At the GW (G₀W₀@PBE) level, KNbO3 (space group Pm-3m) shows a calculated E_g^dir of 3.189 eV.